## Sc-doped Pbcn HfO<sub>2</sub> (6.25 cat.% Sc) with compensating O vacancies on 1.56% of O sites, on a (001) polar-phase template at 0% epitaxial strain, in its own energetically favored orientation, one Hf<sub>30</sub>Sc<sub>2</sub>O<sub>63</sub> quasirandom configuration
PBEsol results
remark: not checked against measurements
relative energy with respect to the ferroelectric Pca2_1 film: 88.7 meV per formula unit

## orthorhombic Hf0.5Zr0.5O2(100) on amorphous SiO2, Si atom (bonded to 3 O at 1.60 to 1.63 Å and 1 Si at 2.38 Å; 1.4 Å from the defect's centre; 4.9 Å into the amorphous SiO2 from the interface) at an O vacancy (charge 0; 5.7 Å into the amorphous SiO2 from the interface) in a stack
HSE06 ΔSCF results
remark: atoms' shifts narrowly missed their lab check; one small model of the interface; the alloy is an ordered stand-in; the frozen core made Si's shifts 12% too large in test molecules
core-level shift (CLS) of Si 2p from its mean binding energy inside the pristine (defect-free) amorphous SiO<sub>2</sub>: -0.98 eV